Task: estimate the RPBE result for P substituting for Si at the coincidence interface of B20 CoSi(001) with Ta-terminated WC-type TaN(0001) (one solute atom per 1.54 nm², matched at 8:21 surface cells, rotated by 0°, TaN strained by -0.5% and -1.5%) (remark: not checked against measurements; an idealized interface, with no sites tried inside the TaN; the interface was relaxed in a higher electronic state).
Answer: min E_seg vs. substitutional solute in bulk CoSi (E_seg < 0: segregation favored) -0.85 eV

Task: estimate the r2SCAN ΔSCF result for a complex of zirconium-site magnesium and oxygen-site nitrogen (Mg_Zr–N_O) in m-zirconium dioxide (charge +3, on the O site with 3 Zr at 2.05 to 2.16 Å, atom: O with 1 N at 1.28 Å, 1 Mg at 2.24 Å and 2 Zr at 2.44 to 2.59 Å, 1.3 Å from the defect) (remark: such values missed their lab check; less sure, as charge may have moved towards the hole).
Answer: O 1s binding energy shift with respect to the corresponding site in the pristine bulk 4.45 eV, O 1s XPS chemical shift vs. the mean of all oxygen sites in the defect-free crystal 4.23 eV and final-state contribution to the O 1s core-level shift relative to the same site in the perfect crystal -0.02 eV

Task: estimate the LAK ΔSCF on r2SCAN geometries result for a Zn atom (neighbours O at 1.92, 1.93, 1.99 and 2.11 Å; nearest metal Zn at 2.91 Å; 2.34 Å from the defect) at interstitial H (charge +1; as a hydroxyl; nearest metals Zn at 2.3 Å, Ga at 2.6 Å, Ga at 2.7 Å, In at 2.9 Å and Zn at 2.9 Å) in a-InGaZnO (In:Ga:Zn = 1:1:4) (remark: not checked against measurements; a learned potential made the glass; without the cell's charged background, about 0.2 eV higher per unit of positive charge).
Answer: Zn 2p core-level binding energy shift relative to the Zn average in the defect-free film -0.02 eV

Q: What does r2SCAN give for an In atom (bonded to 6 O; 3.81 Å from the defect) at an O vacancy with one H 4.6 Å away (charge -1; as H on metal; the missing O was bonded to 3 In and 1 Zn; the metals nearest to the vacant site are In at 1.7 Å, In at 2.3 Å, In at 2.5 Å, In at 2.5 Å and Zn at 3.5 Å) in amorphous In-Zn-O with In:Zn = 1:1 (remark: not checked against measurements; a learned potential made the glass; it may ionize in a larger cell; metals trap two of the electrons, and in HSE06 such forms are almost never as stable as charge +1; without the cell's charged background, about 0.2 eV higher per unit of positive charge; with the core hole its sign may differ)?
A: The initial-state In 1s core-level shift (CLS) from the mean In binding energy in the defect-free film is -0.03 eV and the In 1s binding energy shift without final-state effects, relative to the same atom in the absence of the defect is 0.02 eV.